Bi$_2$GeTe$_4$ (R$\bar{3}$m); r2SCAN+D4; calculated density: 7.24 g/cm³; decomposition energy (negative if stable): 27 meV atom⁻¹; vs lab value: density = 7.54 g/cm³ (hexagonal)
NaBe$_4$As$_3$ (sodium beryllium arsenide) (R$\bar{3}$m); PBE; magnetic moment per atom: 0.00 μB per atom
LiMnP (P4/nmm); HSE06+D3; largest atom-resolved magnetic moment: 4.09 μ_B; spontaneous magnetization: 0.00 T
Tl$_2$Y$_2$SnTe$_5$ (thallium yttrium tin telluride) (R3m); r2SCAN; ΔH$_f$: -1.05 eV per atom
NaHf$_2$NF$_6$ (C2/m); HSE06; calculated VBM–CBM gap: 5.46 eV
PbCu$_6$O$_8$ (lead copper oxide) (Fm$\bar{3}$m); r2SCAN; magnetic moment per atom: 0.00 μB per atom
Y$_2$AuZn$_2$Sn intermetallic (P3m1); r2SCAN; magnetic moment per atom: 0.00 μB per atom
Cu$_2$ZnO$_2$ (copper zinc oxide) (I$\bar{4}$2d); r2SCAN; volume per atom: 12.2 Å3/atom
BeMn3O4 (I-42m); r2SCAN+U; calculated density: 4.39 g/cm³; decomposition energy (negative if stable): 58 meV atom⁻¹
RbPdCrF6 (F-43m); PBE; volume per atom: 15.9 Å3/atom
RbNaO (rubidium sodium oxide) (P4/nmm); G0W0 with the Bethe-Salpeter equation (from r2SCAN) (remark: estimated for the indirect exciton, with the direct one at 4.34 eV); calculated optical energy gap from BSE on top of G0W0: 4.21 eV
K$_2$PtS$_2$ (potassium platinum sulfide) (Immm); r2SCAN; magnetic moment per atom: 0.00 μB per atom
Cs$_2$NiHPO$_5$ (P2$_1$/m); a learned potential, on a structure that the potential relaxed and DFT didn't; MLIP-relaxed volume (no DFT relaxation): 18.31 Å3/atom; MLIP formation energy (MLIP-relaxed structure, no DFT relaxation): -2.014 eV per atom; ML-potential decomposition energy (negative if stable, structure relaxed by the potential and not by DFT): 58 meV atom⁻¹
K$_2$HgSn intermetallic (Cmcm); r2SCAN; calculated density: 4.39 g/cm³; decomposition energy (negative if stable): -11 meV atom⁻¹; cohesive energy: 1.69 eV per atom
RbPbF$_3$ (rubidium lead fluoride) (R3c); HSE06; magnetic moment per atom: 0.00 μB per atom
CaMnSi (P4/nmm); PBE; ΔH$_f$: -0.37 eV per atom
NaPt$_4$B$_4$ (sodium platinum boride) (I4/m); PBE; magnetic moment per atom: 0.00 μB per atom
MgIn$_2$Po$_4$ (I$\bar{4}$2m); r2SCAN+rVV10; calculated density: 6.86 g/cm³; decomposition energy (negative if stable): -10 meV atom⁻¹; cohesive energy: 2.82 eV per atom
AlOBr (Pmmn); r2SCAN+D4; magnetic moment per atom: 0.00 μB per atom
Ba$_2$CrS$_4$ (barium chromium sulfide) (P2$_1$/m); r2SCAN; volume per atom: 27.5 Å3/atom
Mg$_3$Nb$_6$O$_{11}$ (magnesium niobium oxide) (P$\bar{3}$m1); PBE; magnetic moment per atom: 0.00 μB per atom
Na$_2$H(OH) (Pnma); PBE; calculated density: 1.60 g/cm³; decomposition energy (negative if stable): 17 meV atom⁻¹; cohesive energy: 2.82 eV per atom
CsKTa$_2$Se$_6$ (cesium potassium tantalum selenide) (Cm); HSE06; calculated minimum direct band gap: 0.32 eV
CsCrF3 (P4/mmm); HSE06; redshift of the HSE06 gap E$_g$ upon FM alignment of the moments: 1.05 eV; FM-state bandgap (HSE06): 2.24 eV